formula, space group, system, theory, remark, result
rhombohedral Bi2Te3, -, copper incorporated on the bismuth sublattice (CuBi), r²SCAN+rVV10, -, copper Bader net charge at a total defect charge of -2 0.21 e
alpha-Al2O3, -, interstitial copper (Cu_i), r²SCAN, this charge state isn't settled, copper Bader net charge at a total defect charge of +3 1.34 e; copper Bader net charge at a total defect charge of +2 1.07 e; copper Bader net charge at a total defect charge of +1 0.55 e; copper Bader net charge at a total defect charge of -1 -0.74 e
(111)-oriented Cu2O with a clean surface, -, "top Cu atom (originally bonded to 1 O) carrying 1 OCH3 (the surface has 1 H on its O atoms), cell area 1.24 nm²", r²SCAN+rVV10, its electronic state is in doubt, Bader charge on Cu 0.59 e; summed ligand Bader charge -0.59 e; outward shift of the Cu atom 0.07 angstrom; d_min(Cu–surface) 1.83 angstrom; number of bonds still linking the Cu atom to the surface 1
rhombohedral BaO3Ti, "R3m, rhombohedral", interstitial copper (Cu_i), r²SCAN, -, copper Bader net charge at a total defect charge of +3 1.19 e; copper Bader net charge at a total defect charge of +2 1.04 e; copper Bader net charge at a total defect charge of +1 0.69 e
(111)-oriented CuO with a clean surface, -, "top Cu atom (originally bonded to 3 O) carrying 1 acac (the surface has 1 H on its O atoms), cell area 1.39 nm²", r²SCAN+rVV10, r2SCAN+rVV10 distorts this crystal's cell, Bader charge on Cu 1.15 e; summed ligand Bader charge -0.66 e; outward shift of the Cu atom 0.08 angstrom; d_min(Cu–surface) 1.92 angstrom; number of bonds still linking the Cu atom to the surface 3
rhombohedral MoS2, -, interstitial copper (Cu_i), r²SCAN+rVV10, -, copper Bader net charge at a total defect charge of +1 0.59 e
ceria (CeO2), -, interstitial copper (Cu_i), r²SCAN, -, copper Bader net charge at a total defect charge of +3 1.15 e; copper Bader net charge at a total defect charge of +2 1.04 e; copper Bader net charge at a total defect charge of +1 0.75 e
(110) surface of CuI, -, "top Cu atom (originally bonded to 3 I) carrying 1 py (py = pyridine), cell area 1.52 nm²", r²SCAN+rVV10, includes a rearrangement of the surface, Bader charge on Cu 0.47 e; summed ligand Bader charge 0.05 e; outward shift of the Cu atom 0.79 angstrom; d_min(Cu–surface) 2.61 angstrom; number of bonds still linking the Cu atom to the surface 3